Computed values

compound & symmetry & theory & remark & energy relative to the composition-weighted average of NaF and RbF in their Fm-3m forms [meV atom⁻¹] \\
\hline
RbNaF2 & No. 123 & WC & doubtful: it includes the strain energy of another functional's geometry & 132.2 \\